Computed values

[ωB97M-V/SMD//B3LYP-D4] the second transition state in the aqueous cleavage of the B-O bond of [B(OH)2F-OSiH3]⁻ (a cluster model of borosilicate glass) by water (helped by H3PO4), 3 further explicit waters, etchant at 1 mol/L, dissociative path; at this point: B-O forms: intrinsic atomic orbital charge on the central B = 1.00 e, intrinsic atomic orbital charge on the leaving O = -0.89 e, B-O Wiberg bond order (forming bond) = 0.23
[ωB97M-V/SMD//B3LYP-D4] second transition state in the aqueous cleavage of the B-O bond of [B(OH)3-OSiH3]⁻ (a cluster model of borosilicate glass) by water (helped by H3PO4), 3 further explicit waters, etchant at 1 mol/L, dissociative path; at this point: B-O forms: intrinsic atomic orbital charge on the central B = 0.93 e, intrinsic atomic orbital charge on the leaving O = -0.91 e, B-O Wiberg bond order (forming bond) = 0.28
[ωB97M-V/SMD//B3LYP-D4] second transition state in the aqueous cleavage of the B-O bond of [B(OH)3-OSiH3]⁻ (a cluster model of borosilicate glass) by HF2⁻, 3 further explicit waters, etchant at 1 mol/L, dissociative path; at this point: B-F forms (remark: continuum solvation is poor at so high a charge): intrinsic atomic orbital charge on the central B = 0.91 e, intrinsic atomic orbital charge on the leaving O = -0.94 e, B-F Wiberg bond order (forming bond) = 0.28
[ωB97M-V/SMD//B3LYP-D4] intermediate in the aqueous cleavage of the B-F bond of [B(OH)3-F]⁻ by OH⁻, 3 further explicit waters, etchant at 1 mol/L, dissociative path; at this point: with the bond broken and nothing in its place (remark: continuum solvation is poor at so high a charge): intrinsic atomic orbital charge on the central B = 0.94 e, intrinsic atomic orbital charge on the leaving F = -0.74 e